DFT results

- amorphous InGaZnO4 of low density (5.24 g/cm³), Zn atom (bonded to 5 O; to 4 O without the defect; 2.76 Å from the defect) at interstitial H (charge +1; as a hydroxyl; nearest metals Ga at 2.3 Å, Zn at 2.6 Å, Zn at 2.8 Å, Ga at 3.3 Å and In at 3.5 Å): LAK on r²SCAN geometries (remark: such values missed their lab check; a learned potential made the glass) electric quadrupole interaction constant C_Q(⁶⁷Zn) 8.8 MHz